| Compound | Symmetry | Case | Functional | Remark | Electron affinity [eV] |
|---|---|---|---|---|---|
| CaS2O6 | R3 | sheet, 1 layer | LDA | - | 2.46 |
| trigonal NiMg2O3 | P-3m1, trigonal | (11-20) face, 6.0 Å film | HSE06 | - | 2.55 |
| hexagonal SnCdS2 | P63mc, hexagonal | (10-10) face, 14.1 Å film | PBEsol | doubtful: the cells may differ in a second way, such as a distortion that only some of them made, so their differences needn't come from the stated change | 3.94 |
| tetragonal Ti2TaO6 | P42/mnm, tetragonal | (001) face, 4.5 Å film | HSEsol | doubtful: this k-mesh is coarse for a metal | 2.86 |
| InGaSe3 | C2/m | sheet, 1 layer | HSE03 | - | 4.75 |
| CaBe2N2 | I4/mcm | (100) surface, 8.3 Å film | PBEsol | - | 3.05 |
| BaLaNO | Pca21 | (100) surface, 7.4 Å film | HSE06 | - | 1.06 |
| rhombohedral Tl3AsSe3 | R3m, rhombohedral | (11-20) face, 4.9 Å film | HSE06@PBE | - | 2.50 |
| orthorhombic Ag2GeS2Te | Imm2, orthorhombic | (010) face, 17.8 Å film | r2SCAN+D3(BJ) | - | 4.64 |
| orthorhombic ordered GeS0.5Se0.5 | Pmc21, orthorhombic | 2D form, 2 layers | rev-vdW-DF2 | doubtful | 3.79 |
| orthorhombic PbO | P212121, orthorhombic | (100) face, 7.9 Å film | LDA | - | 3.25 |
| monoclinic VGaO4 | C2/m, monoclinic | (001) face, 18.6 Å film | PBEsol | - | 4.85 |
| monoclinic Cu2GeO3 | Cc, monoclinic | (010) face, 15.9 Å film | HISS | doubtful: the cells may differ in a second way, such as a distortion that only some of them made, so their differences needn't come from the stated change | 4.70 |
| monoclinic CuLa3O6 | P2/m, monoclinic | (110) face, 12.6 Å film | r²SCAN | - | 4.35 |
| hexagonal PtS2 | P63mc, hexagonal | 2D form, 1 layer | HSE06+D3(BJ) | - | 4.33 |
| monoclinic SbGaSe2Te | Pm, monoclinic | 2D form, 2 layers | HSE06+D3 | doubtful | 5.37 |